Simulation summary

| compound | space group | case | theory | result |
|---|---|---|---|---|
| Hf10Ga6N | P-31m, trigonal | shear strain of +2.25% between the [11-20] and [1-100] directions | PET-MAD-S 1.6 (machine-learned potential) | ΔE vs. the undeformed cell 2.345 meV/atom; σ_shear 1.860 GPa |
| In2Al5As4P3 | R3m, rhombohedral | - | DFT-r2SCAN | electron band mass 0.35 m₀ |